1. MnSi (Pm-3m): PET-OMat-S (machine-learned potential) aggregate compressional wave velocity V_P 6.472 km/s, aggregate shear-wave velocity V_S 2.952 km/s, Debye temperature (elastic) 444.8 K [measured: MnSi (B20, P213): Debye temperature 660 K (from elastic constants)]
2. Sc3Tl (Pm-3m): MACE-MPA-0 (machine-learned potential) aggregate compressional wave velocity V_P 4.384 km/s, aggregate shear-wave velocity V_S 2.625 km/s, Debye temperature (elastic) 301.2 K